DFT results

- gas-phase ligand exchange Cu(hfac)(vtms) + BH3 → CuH(vtms) + BH2OC(CF3)(CHC(CF3)(O)), hfac: hexafluoroacetylacetonate, vtms: vinyltrimethylsilane, SiC5H12: ωB97M-V//ωB97X-D3(BJ) transmission coefficient κ (Eckart tunneling, highest TS, 100 °C) 1, transmission coefficient κ (Eckart tunneling, highest TS, 200 °C) 1, transmission coefficient κ (Eckart tunneling, highest TS, 300 °C) 1, transmission coefficient κ (Eckart tunneling, highest TS, 400 °C) 1
- Rh(EtCp)(cod) adsorbed on Rh(111) precovered with 7.6 O per nm², 1.57 nm² cell, cod: 1,5-cyclooctadiene: rev-vdW-DF2 (remark: this method missed its lab check on clean surfaces; includes a transfer of charge that depends on the cell, and is probably overstated; the layer has a lower arrangement that the search missed; the search may have missed a lower arrangement of the layer) E_ads (negative if bound) -1.35 eV
- amorphous 2:1:3 indium-gallium-zinc oxide, Ga atom (bonded to 4 O at 1.82 to 1.87 Å), pristine, quenched model 5: LAK on r2SCAN geometries (remark: such values missed their lab check; a learned potential made the glass) quadrupole interaction constant C_Q of the ⁷¹Ga nucleus -16.7 MHz
- Ti [P6₃/mmc], vacancy-trapped helium: PBEsol on rescaled r2SCAN geometries (remark: not checked against measurements) base-10 logarithm of the number of vacancies per host atom needed to bind half of the helium atoms at 100 °C -18.2, base-10 logarithm of the number of vacancies per host atom needed to bind half of the helium atoms at 400 °C -10.7, base-10 logarithm of the number of vacancies per host atom needed to bind half of the helium atoms at 800 °C -7.2
- amorphous 5:1:3 indium-gallium-zinc oxide, O atom (bonded to 2 In and 2 Zn; 3.32 Å from the defect) at an O vacancy with one H 2.4 Å away (charge -1; as H on metal; the missing O was bonded to 2 In, 1 Ga and 1 Zn; the metals nearest to the vacant site are In at 1.5 Å, In at 1.8 Å, Zn at 2.6 Å, Ga at 2.9 Å and Zn at 3.7 Å): r2SCAN meta-GGA (remark: not checked against measurements; a learned potential made the glass; it may ionize in a larger cell; metals trap two of the electrons, and in HSE06 such forms are almost never as stable as charge +1; without the cell's charged background, about 0.2 eV higher per unit of positive charge; with the core hole its sign may differ) initial-state chemical shift of the O 1s binding energy from its mean in the defect-free film -0.20 eV, initial-state O 1s core-level binding energy shift relative to the same atom in the defect-free structure -0.02 eV
- wurtzite AlN alloyed with Zn and Zr at 8.33% and 8.33% of the cation sites, respectively, biaxially strained (0%) (0001) film, single Al₄₀Zn₄Zr₄N₄₈ SQS, coherent polarization reversal through the layered hexagonal phase: r2SCAN+rVV10 saddle-point volume per cation site 19.71 Å^3, c/a ratio at the transition state 1.436, calculated VBM–CBM gap (at the transition state) 2.2 eV
- hydroxylated α-Al2O3(1-102), with 4.1 terminal OH and 4.1 bridging OH per nm², O atom (bonded to H and C; donating an H bond to O) of intact adsorbed acetylacetone (enol), coverage 0.82 per nm²: PBEsol ΔSCF on r2SCAN+rVV10 geometries (remark: at best metastable, as a reacted form is lower) BE(O 1s) relative to E_vac of the surface prior to adsorption (single-line experimental calibration) 538.18 eV, O 1s binding energy shift relative to the substrate peak 2.32 eV
- the transition state for diffusion of N into the Si/Ti-terminated C54-TiSi2(131) surface, axes a < b < c, the most weakly bound atom of an adsorbed layer of 9.5 N atoms/nm² (7 per cell), with the others left on the surface, between its most stable site up to 2.15 Å deep and that 2.15 to 4.3 Å deep: rev-vdW-DF2 (remark: the layer reconstructs the surface, and other reconstructions may be lower) smaller of the two nitrogen normal-mode frequencies transverse to the reaction path with the host immobilized 636 cm⁻¹, ν_⊥(N) (higher of two modes perpendicular to the path, fixed host) 713 cm⁻¹